Simulation summary

Task: estimate the r2SCAN+U result for ErCrTeO6 (space group P-31c).
Answer: principal component of the electric field gradient at the chromium site 0.87 ×10²¹ V/m², EFG asymmetry parameter η at the Cr site 0.02, unsigned quadrupole coupling constant (QCC) of Cr 3.14 MHz, max. NQR freq. (Cr) 1.57 MHz, principal component of the electric field gradient at the tellurium site 3.07 ×10²¹ V/m² and EFG asymmetry parameter η at the Te site 0.03

Q: What does r2SCAN meta-GGA give for Ga5 Mn2 Y1 (space group I4/mmm)?
A: The principal component of the electric field gradient at the yttrium site is 2.58 ×10²¹ V/m², the EFG asymmetry parameter η at the Y site is 0.00, the principal component of the electric field gradient at the manganese site is 2.68 ×10²¹ V/m², the EFG asymmetry parameter η at the Mn site is 0.00, the unsigned quadrupole coupling constant (QCC) of Mn is 21.4 MHz and the max. NQR freq. (Mn) is 6.42 MHz.

Q: What does r2SCAN meta-GGA give for Cu1 Ge4 Pt2 (space group R3̄m)?
A: The average Pt Bader charge is -0.96 e, the average Cu Bader charge is 0.11 e and the average Ge Bader charge is 0.45 e.

Task: estimate the r2SCAN+rVV10 result for CaGeSe2 (space group P21/m).
Answer: principal component of the electric field gradient at the calcium site 0.99 ×10²¹ V/m², EFG asymmetry parameter η at the Ca site 0.46, unsigned quadrupole coupling constant (QCC) of Ca 0.981 MHz, max. NQR freq. (Ca) 0.205 MHz, principal component of the electric field gradient at the germanium site 5.97 ×10²¹ V/m² and EFG asymmetry parameter η at the Ge site 0.29

Task: estimate the r2SCAN shifted to the HSE06 gap result for strontium metasilicate (space group R3̄c).
Answer: n_⊥c (λ = 589 nm) 1.63 and refractive index at 589 nm for light polarized along c 1.64
As measured, SrSiO3 (C2/c) has a refractive index of 1.637 (at 589 nm, along c). As measured, SrSiO3 (hexagonal SrSiO3) has a refractive index of 1.599 (single crystal, at 589 nm, in the basal plane).

Q: What does HSE06 hybrid DFT give for Bi2 Ca1 Fe1 O6 (space group R3)?
A: The computed E_g^dir is 1.13 eV and the computed band gap with SOC is 1.06 eV.

Task: estimate the HSE06 hybrid DFT result for Ni1 O18 V11 (space group P1).
Answer: computed bandgap 0.4 eV

Q: What does r2SCAN meta-GGA give for C3 P1 Zr4 (space group P6₃/mmc)?
A: The absorptive part ε_2 of the interband dielectric function averaged from 800 to 2500 nm is 19.